crystal; space group; system; expt.; method; work function φ [eV]
Sn2CuAuPd(11-20); P3m1; d_slab = 6.6 Å; -; N12; 4.11
WCr4; I4/m; (110) surface, 13.7 Å film; -; DFT (LDA); 4.14
LuB12(001); Fm-3m; d_slab = 7.4 Å; LuB12 (phase not stated): work function 4.3 eV (compact sample, effective value at 1900 K, thermionic emission); r2SCAN+rVV10; 5.38
Ir6Ta7(10-11); R-3m; d_slab = 13.4 Å; -; DFT-HSE06; 4.48